Calculated properties

| compound | symmetry | theory | result |
|---|---|---|---|
| Rh5Ba2As4 | Fmmm, No. 69 | r2SCAN | arsenic 4p occupation number per atom 3.6; occupied As 4p band center relative to the Fermi level -4.31 eV |
| Au2CuPd2 | C2/m, No. 12 | r2SCAN | palladium 4d occupation number per atom 9.4; occupied Pd 4d band center relative to the Fermi level -2.21 eV; copper 3d occupation number per atom 9.8; occupied Cu 3d band center relative to the Fermi level -2.12 eV; gold 5d occupation number per atom 9.7; occupied Au 5d band center relative to the Fermi level -4.27 eV |
| Ga6PdLa | P4/mmm, No. 123 | r2SCAN | lanthanum 5d occupation number per atom 2.1; occupied La 5d band center relative to the Fermi level -2.70 eV; lanthanum 4f occupation number per atom 0.2; occupied La 4f band center relative to the Fermi level -1.35 eV; palladium 4d occupation number per atom 9.2; occupied Pd 4d band center relative to the Fermi level -3.93 eV |
| Zn4PdRh | C2/m, No. 12 | r2SCAN | rhodium 4d occupation number per atom 8.8; occupied Rh 4d band center relative to the Fermi level -2.32 eV; palladium 4d occupation number per atom 9.6; occupied Pd 4d band center relative to the Fermi level -3.43 eV; zinc 3d occupation number per atom 10; occupied Zn 3d band center relative to the Fermi level -7.61 eV |
| Sn6Co4Hf | I-42m, No. 121 | r2SCAN | hafnium 5d occupation number per atom 2.9; occupied Hf 5d band center relative to the Fermi level -2.76 eV; cobalt 3d occupation number per atom 8.1; occupied Co 3d band center relative to the Fermi level -1.86 eV; tin 5s occupation number per atom 1.4; occupied Sn 5s band center relative to the Fermi level -8.03 eV |
| Y2PS | P4/mmm, No. 123 | r2SCAN | yttrium 4d occupation number per atom 2.1; phosphorus 3p occupation number per atom 4.0; occupied P 3p band center relative to the Fermi level -3.34 eV; sulfur 3p occupation number per atom 4.7; occupied S 3p band center relative to the Fermi level -5.33 eV |
| C5H12ClN | P21/c, No. 14 | r2SCAN+rVV10 | carbon 2p occupation number per atom 3.1; carbon 2p band centre (filled states only, valence band top at zero) -4.66 eV; hydrogen 1s occupation number per atom 0.7; hydrogen 1s band centre (filled states only, valence band top at zero) -5.16 eV; nitrogen 2p occupation number per atom 3.1; nitrogen 2p band centre (filled states only, valence band top at zero) -5.87 eV |
| rhombohedral perovskite AlBiO3 | - | r2SCAN | bismuth 6s occupation number per atom 1.8; bismuth 6s band centre (filled states only, valence band top at zero) -8.04 eV; bismuth 6p occupation number per atom 1.3; bismuth 6p band centre (filled states only, valence band top at zero) -3.52 eV; aluminum 3p occupation number per atom 0.7; aluminum 3p band centre (filled states only, valence band top at zero) -4.45 eV |
| Mg14YSb | Amm2, No. 38 | r2SCAN | yttrium 4d occupation number per atom 3.0; occupied Y 4d band center relative to the Fermi level -1.64 eV; antimony 5s occupation number per atom 1.8; occupied Sb 5s band center relative to the Fermi level -9.94 eV; antimony 5p occupation number per atom 4.4; occupied Sb 5p band center relative to the Fermi level -3.42 eV |
| ZrPdKF7 | Pnna, No. 52 | r2SCAN | potassium 3p occupation number per atom 6.0; potassium 3p band centre (filled states only, valence band top at zero) -10.99 eV; palladium 4d occupation number per atom 8.3; palladium 4d band centre (filled states only, valence band top at zero) -1.46 eV; zirconium 4d occupation number per atom 1.5; zirconium 4d band centre (filled states only, valence band top at zero) -4.60 eV |
| InAgSc2 | P4/mmm, No. 123 | r2SCAN | scandium 3d occupation number per atom 1.8; occupied Sc 3d band center relative to the Fermi level -1.71 eV; silver 4d occupation number per atom 9.7; occupied Ag 4d band center relative to the Fermi level -5.14 eV; indium 5s occupation number per atom 1.3; occupied In 5s band center relative to the Fermi level -6.04 eV |
| CuInGa | Pmmm | r2SCAN | gallium 4s occupation number per atom 1.2; occupied Ga 4s band center relative to the Fermi level -6.37 eV; gallium 4p occupation number per atom 2.2; occupied Ga 4p band center relative to the Fermi level -3.71 eV |
| MnCaB2O5 | P21/c, No. 14 | r2SCAN+U | manganese 3d occupation number per atom 5.2; manganese 3d band centre (filled states only, valence band top at zero) -2.17 eV; boron 2p occupation number per atom 1.1; boron 2p band centre (filled states only, valence band top at zero) -6.08 eV; oxygen 2p occupation number per atom 5.1; oxygen 2p band centre (filled states only, valence band top at zero) -4.28 eV |
| Mg2Ba2GeSi | P4mm, No. 99 | r2SCAN | barium 5p occupation number per atom 6.0; occupied Ba 5p band center relative to the Fermi level -14.12 eV; germanium 4s occupation number per atom 1.7; occupied Ge 4s band center relative to the Fermi level -7.98 eV; germanium 4p occupation number per atom 4.4; occupied Ge 4p band center relative to the Fermi level -1.72 eV |
| Pt2Rh3B2 | C2/m, No. 12 | r2SCAN | rhodium 4d occupation number per atom 8.2; occupied Rh 4d band center relative to the Fermi level -2.97 eV; platinum 5d occupation number per atom 8.9; occupied Pt 5d band center relative to the Fermi level -3.57 eV; boron 2p occupation number per atom 2.4; occupied B 2p band center relative to the Fermi level -5.22 eV |
| Ni2Y5Se2 | Cmce, No. 64 | r2SCAN | yttrium 4d occupation number per atom 2.1; occupied Y 4d band center relative to the Fermi level -2.15 eV; nickel 3d occupation number per atom 8.8; occupied Ni 3d band center relative to the Fermi level -1.96 eV; selenium 4p occupation number per atom 4.7; occupied Se 4p band center relative to the Fermi level -4.61 eV |
| AgIrS2 | R-3m | r2SCAN | silver 4d occupation number per atom 9.8; silver 4d band centre (filled states only, valence band top at zero) -3.91 eV; iridium 5d occupation number per atom 7.6; iridium 5d band centre (filled states only, valence band top at zero) -2.64 eV; sulfur 3p occupation number per atom 4.5; sulfur 3p band centre (filled states only, valence band top at zero) -4.19 eV |
| Au3Ba | R-3m, No. 166 | r2SCAN | barium 5p occupation number per atom 6.0; occupied Ba 5p band center relative to the Fermi level -13.72 eV; gold 5d occupation number per atom 9.8; occupied Au 5d band center relative to the Fermi level -4.13 eV |
| Ga3Pt4PdCa2 | P-4m2, No. 115 | r2SCAN | palladium 4d occupation number per atom 9.4; occupied Pd 4d band center relative to the Fermi level -2.88 eV; platinum 5d occupation number per atom 9.1; occupied Pt 5d band center relative to the Fermi level -3.54 eV; gallium 4s occupation number per atom 1.3; occupied Ga 4s band center relative to the Fermi level -6.93 eV |
| RhRuMoW | Pmmm, No. 47 | r2SCAN | tungsten 5d occupation number per atom 4.8; occupied W 5d band center relative to the Fermi level -2.87 eV; molybdenum 4d occupation number per atom 5.2; occupied Mo 4d band center relative to the Fermi level -2.76 eV; ruthenium 4d occupation number per atom 7.2; occupied Ru 4d band center relative to the Fermi level -2.76 eV |
| Pd9Ca3GeB2 | P-3m1, No. 164 | r2SCAN | palladium 4d occupation number per atom 9.4; occupied Pd 4d band center relative to the Fermi level -3.26 eV; germanium 4s occupation number per atom 1.4; occupied Ge 4s band center relative to the Fermi level -9.31 eV; germanium 4p occupation number per atom 3.2; occupied Ge 4p band center relative to the Fermi level -3.22 eV |
| GaCsTe2 | C2/c, No. 15 | r2SCAN+rVV10 | cesium 5p occupation number per atom 6.0; cesium 5p band centre (filled states only, valence band top at zero) -8.48 eV; gallium 4s occupation number per atom 1.1; gallium 4s band centre (filled states only, valence band top at zero) -6.62 eV; gallium 4p occupation number per atom 1.9; tellurium 5s occupation number per atom 1.7 |
| Rb3(B12H12)At | R-3m | r2SCAN | astatine 6p occupation number per atom 5.7; astatine 6p band centre (filled states only, valence band top at zero) -0.26 eV |
| UScKSe5 | Cmcm, No. 63 | r2SCAN+rVV10 | potassium 3p occupation number per atom 6.0; potassium 3p band centre (filled states only, valence band top at zero) -13.93 eV; scandium 3d occupation number per atom 1.6; uranium 6d occupation number per atom 2.5; uranium 5f occupation number per atom 2.9; uranium 5f band centre (filled states only, valence band top at zero) -0.74 eV |